Simulation summary

With PBEsol ΔSCF on r2SCAN+rVV10 geometries, we obtain for a Zr atom (bonded to 4 Cl, and to O of the surface) of intact adsorbed ZrCl4 on β-Si$_{3}$N$_{4}$(0001) termination carrying 6.0 OH + 6.0 NH per nm² (θ = 0.67 nm⁻²) (remark: not checked against measurements; the surface is metastable, as it has a lower form; a bond of the surface opens; less sure for a transition metal in a compound) a Zr 3d5/2 CLS relative to Zr coordinated to 4 Cl in an isolated ZrCl$_{4}$ molecule of -1.30 eV. Calculations on a surface Zr atom (bonded to 6 O, and to As of the adsorbate; 1.1 Å below the adsorbate-free surface's top heavy atom) beside intact adsorbed AsH3 on clean ($\bar{1}$11) face of ZrO$_{2}$ in the monoclinic phase (θ = 0.75 nm⁻²) with r2SCAN ΔSCF on r2SCAN+rVV10 geometries (remark: its lab check passed, but had no case like this; less sure for a transition metal in a compound) yield an E$_{B}$(Zr 3d5/2) − E$_{B}$(substrate Zr 3d5/2) of 0.13 eV, a Zr 3d5/2 core-level shift excluding final-state screening, relative to the same line of the substrate of 0.15 eV and a Zr 3d5/2 final-state shift vs. the substrate line of -0.02 eV.